Simulation summary

## TeBr (C2/m)
rev-vdW-DF2 results
theoretical bandgap: 0.60 eV

## Na3ScF6 (P21/c)
r2SCAN+rVV10 results
ρ: 3.02 g/cm³
E_hull (compound itself excluded from the hull): -14 meV/atom
atomization energy per atom: 4.84 eV atom⁻¹
experiment: density = 2.87 g/cm³ (β, X-ray density, X-ray diffraction)

## InBiS₂ (P2₁/m)
HSE06 results
E_form: -0.48 eV atom⁻¹

## antiperovskite RhFe₃N (Pm3̄m)
r²SCAN results
ρ: 8.36 g/cm³
E_hull (compound itself excluded from the hull): 42 meV/atom
atomization energy per atom: 4.98 eV atom⁻¹
electronic density of states at the Fermi level N(E_F): 0.61 per eV per atom

## Ba2Mg3H10 (C2/m)
HSE06 results
theoretical bandgap: 4.03 eV

## BeRh₂Ge (Fm3̄m)
r2SCAN+rVV10 results
E_form: -0.60 eV atom⁻¹

## CrPb₃S₅ (P6₃/mcm)
r²SCAN results
maximum atomic magnetic moment μ_max: 2.66 μB
saturation magnetic polarisation J_s: 0.00 T
magnitude of the spin polarization at the Fermi level: 0.00 %
energy by which FM order is favored over the best competing order: -66 meV per magnetic atom

## BiRu2O6 (P-31m)
r²SCAN results
ρ: 7.31 g/cm³
E_hull (compound itself excluded from the hull): 28 meV/atom
atomization energy per atom: 4.71 eV atom⁻¹

## ordered LiTe₀.₅S₁.₅ (P2₁/c)
r2SCAN+rVV10 results
G: 22 GPa
E-modulus: 52 GPa

## PdMg₂La (Cmcm)
r²SCAN results
net magnetization: 0.00 μ_B/atom

## SrNaAsO₄ (P6₁)
r²SCAN results
bulk elastic modulus: 52 GPa

## V₂GaO₅ (P1̄)
r2SCAN+U results
volume expansion upon Li insertion: 2.6 %
average Li insertion potential vs. Li metal: 1.70 V
decomposition energy after filling with lithium (negative if stable): 52 meV/atom
lithium uptake in atoms per formula unit: 0.33
avg. E_bind per interstitial Li atom: 1.70 eV